Calculated properties

Sr3ZnSn3 (space group #12)
functional: r²SCAN
E_f: -0.69 eV/atom

La5P4S (space group #139)
functional: r²SCAN+rVV10
E_f: -1.98 eV/atom

Gd4SiCl6 (space group #55)
functional: r²SCAN+rVV10
E_f: -2.15 eV/atom

CuMg2V2O8 (space group #14)
functional: r²SCAN
E_f: -2.45 eV/atom

K2S3 (space group Cmc21)
functional: r²SCAN+rVV10
E_f: -0.97 eV/atom
measured: formation enthalpy -474 kJ/mol (orthorhombic)

TiCo3Ga2 (space group #123)
functional: r²SCAN
E_f: -0.30 eV/atom

MnCu4Au5 (space group #123)
functional: r²SCAN
E_f: -0.11 eV/atom

Fe5Ni (space group #65)
functional: r²SCAN
E_f: -0.04 eV/atom

RbSrTiF6 (space group Imma)
functional: r²SCAN+U
E_f: -3.73 eV/atom

Sr3Ga2Si2 (space group #71)
functional: r²SCAN
E_f: -0.59 eV/atom

Ca3Ir8B6 (space group #69)
functional: r²SCAN
E_f: -0.70 eV/atom

ScMgZrRu (space group P4mm)
functional: r²SCAN
E_f: -0.35 eV/atom

C10H9F3N2O (space group #4)
functional: r²SCAN+rVV10
E_f: -0.37 eV/atom

RbNa2BiF6 (space group #146)
functional: r²SCAN
E_f: -2.83 eV/atom

Pt5PbSi (space group #123)
functional: r²SCAN
E_f: -0.42 eV/atom

MgTiRhIn (space group F-43m)
functional: r²SCAN
E_f: -0.45 eV/atom